DFT results

- orthorhombic AlHS (Pnnm): AFQMC on cohesion (against r2SCAN+rVV10) cohesive energy correction ΔE_coh from AFQMC -0.03 eV atom⁻¹
- sapphire (alumina): AFQMC on cohesion (against r2SCAN) cohesive energy correction ΔE_coh from AFQMC 0.02 eV atom⁻¹
- tetragonal potassium cadmium arsenide (KCdAs) (P4/nmm): AFQMC on cohesion (against r2SCAN+rVV10) cohesive energy correction ΔE_coh from AFQMC -0.22 eV atom⁻¹
- rhombohedral calcium nitride bromide (R-3m): AFQMC on cohesion (against r2SCAN+rVV10) cohesive energy correction ΔE_coh from AFQMC -0.31 eV atom⁻¹
- tetragonal PbLi2GeS4 (I-42m): AFQMC on cohesion (against r2SCAN) cohesive energy correction ΔE_coh from AFQMC 0.15 eV atom⁻¹
- trigonal MgAs2O6 (P-31m): AFQMC on cohesion (against r2SCAN) cohesive energy correction ΔE_coh from AFQMC 0.05 eV atom⁻¹
- ilmenite sodium bismuthate (R-3): AFQMC on cohesion (against r2SCAN) cohesive energy correction ΔE_coh from AFQMC -0.02 eV atom⁻¹
- tetrarooseveltite (bismuth arsenate): AFQMC on cohesion (against r2SCAN) cohesive energy correction ΔE_coh from AFQMC 0.09 eV atom⁻¹
- tetragonal CdCuAgSiS4 (I-4): AFQMC on cohesion (against r2SCAN) cohesive energy correction ΔE_coh from AFQMC 0.04 eV atom⁻¹
- trigonal strontium cadmium arsenide (SrCd2As2) (P-3m1): AFQMC on cohesion (against r2SCAN) cohesive energy correction ΔE_coh from AFQMC -0.10 eV atom⁻¹
- orthorhombic ordered Ga0.5Al0.5N (Pmc2_1): AFQMC on cohesion (against r2SCAN) cohesive energy correction ΔE_coh from AFQMC 0.08 eV atom⁻¹
- β-magnesium arsenide (P-3m1): AFQMC on cohesion (against r2SCAN) cohesive energy correction ΔE_coh from AFQMC -0.05 eV atom⁻¹